DFT results

Ni substituting for Ti (next to 9 Pd and 5 Ti) in Ti3Pd5 in P4/mmm (1 in 12) was studied in r²SCAN+rVV10, where its energy of substitution equals 1.01 eV.
The point defect Nb(Mo) in intermetallic V₃Mo in Fm3̄m, cubic (1/8 substitution) was studied in PBEsol, where its energy of substitution equals 0.54 eV.
Within MS-PBEl, the point defect Sb(Sn) (7-fold site) in intermetallic Pd₂NiSn₄ in R3̄m, rhombohedral (1/16 substitution) (remark: doubtful: it includes the strain energy of another functional's geometry) is found to have an energy of substitution of 0.17 eV.
In substituting for Mg in Mg2YPt9 in P4/mmm (1 in 4) was studied in r²SCAN+SOC (remark: doubtful: it includes the strain energy of another functional's geometry), where its energy of substitution equals 0.73 eV.
The point defect Zn(Ni) in intermetallic Ni₂AuSn₄ in R3̄m, rhombohedral (1/8 substitution) was studied in AM05 (remark: doubtful: it includes the strain energy of another functional's geometry), where its energy of substitution equals 1.02 eV.
Within PET-OMat-S (machine-learned potential), the point defect Sb(Te) in copper gallium telluride CuGa₂Te₄ in P4̄2m, tetragonal (1/16 substitution) is found to have an energy of substitution of 0.78 eV.
Within rVV10, the point defect Sb(Ti) in ordered Hf₀.₅Ti₀.₅Se₂ in P2/m, monoclinic (1/4 substitution) is found to have an energy of substitution of 2.97 eV.
Zn substituting for Cu in Cu3SbS4 in P-43m (1 in 12) was studied in vdW-DF2 (remark: doubtful: it includes the strain energy of another functional's geometry), where its energy of substitution equals -1.30 eV.
Within r2SCAN, the point defect Ta(Y) in yttrium nickel germanide YNiGe in Pnma, orthorhombic (1/8 substitution) is found to have an energy of substitution of 1.86 eV.
The point defect Fe(V) in spinel Mg₂VO₄ (1/4 substitution) was studied in HSE06 (remark: doubtful: it includes the strain energy of another functional's geometry), where its energy of substitution equals 2.79 eV.
P substituting for S in Hg4SSe3 in P3m1 (1 in 4) was studied in PET-MAD-S 1.6 (machine-learned potential), where its energy of substitution equals 1.04 eV.
The point defect Sb(Si) (4-fold site) in iridium nickel silicide IrNiSi₄ in R3̄m, rhombohedral (1/16 substitution) was studied in PET-OMat-S (machine-learned potential), where its energy of substitution equals 1.53 eV.
Within PET-MAD-S 1.6 (machine-learned potential), the point defect Sb(Si) in strontium aluminum silicide SrAl₃Si in I4mm, tetragonal (1/5 substitution) is found to have an energy of substitution of 0.17 eV.
Within r²SCAN+D3(BJ), the point defect Br(S) (site 5 of 8) in tantalum niobium tungsten sulfide TaNb₂WS₈ in R3m, rhombohedral (1/24 substitution) is found to have an energy of substitution of -0.09 eV.
Ge substituting for Al (site 4 of 4) in InGa3Al4N8 in P3m1 (1 in 12) was studied in PET-OMat-S (machine-learned potential), where its energy of substitution equals 2.81 eV.
V substituting for Si in ZrNi2Si2 in I4/mmm (1 in 10) was studied in OFR2 (remark: doubtful: it includes the strain energy of another functional's geometry), where its energy of substitution equals 2.75 eV.
The point defect Ir(Nb) in palmierite-type Ba₃Nb₂O₈ in R3̄m, rhombohedral (1/4 substitution) was studied in LDA (remark: doubtful: it includes the strain energy of another functional's geometry), where its energy of substitution equals 9.17 eV.
Within LDA, the point defect Bi(Zn) in Mg₂ZnS₂Se in Cmc2₁, orthorhombic (1/8 substitution) (remark: doubtful: it includes the strain energy of another functional's geometry) is found to have an energy of substitution of 2.91 eV.
Within revTPSS, the point defect Cl(Se) (site 1 of 5) in ordered W₀.₇₅Mo₀.₂₅S₀.₇₅Se₁.₂₅ in P3m1, trigonal (1/15 substitution) (remark: doubtful: it includes the strain energy of another functional's geometry) is found to have an energy of substitution of 1.30 eV.
Within r²SCAN+rVV10, the point defect Nb(Hf) in CdI2-type HfTe₂ (1/9 substitution) (remark: doubtful: it includes the strain energy of another functional's geometry) is found to have an energy of substitution of 1.77 eV.
Sb substituting for Mo (site 1 of 2) in Mo2VSnS8 in P3m1 (1 in 6) was studied in rVV10, where its energy of substitution equals 3.95 eV.
The point defect Hf(Ta) (next to 7 Al, 5 Cu, 1 Ta and 3 W) in intermetallic Ta₃WCu₄Al₄ in Cm, monoclinic (1/9 substitution) was studied in PBEsol, where its energy of substitution equals -0.23 eV.
Within r2SCAN, the point defect Cl(Se) (3-fold site) in cesium barium cadmium selenide Cs₂BaCd₂Se₄ in C2/m, monoclinic (1/12 substitution) is found to have an energy of substitution of 0.25 eV.
The point defect Ag(Pd) (12-fold site) in strontium palladium silicide SrPd₃Si in C2/m, monoclinic (1/18 substitution) was studied in HSE06, where its energy of substitution equals 1.20 eV.